Computed values

r2SCAN+D3(BJ) predicts that Li2H6PtO6 [P-3] (-1.5% biaxial strain in the (0001) plane) has a computed E_gap of 3.12 eV.

r²SCAN gives beryllium mercury zinc selenide (Be2HgZnSe4) [Cm] (+1.8% shear strain between [100] and [010]) a computed E_gap of 1.55 eV.

DSH predicts that Li10N3Br [P-6m2] (+2% biaxial strain in the (0001) plane, other dimensions held) has a computed E_gap of 3.07 eV.

HSE06 gives cesium lithium iodide (CsLiI2) [P4/nmm] (+3% uniaxial strain along [001], other dimensions held) a computed E_gap of 4.53 eV.

PBEsol+DMFT gives intermetallic Hf3Ni [P4/mmm] a computed E_gap of 0.00 eV.

r²SCAN gives yttrium indium gallium arsenide (Y2In3Ga3As8) [P3m1] a computed E_gap of 0.23 eV.

DD-RSH-CAM predicts that RbBeAs [P-6m2] has a computed E_gap of 1.68 eV.

PBEsol gives Ga4B2N4AsP [Cm] a computed E_gap of 0.94 eV.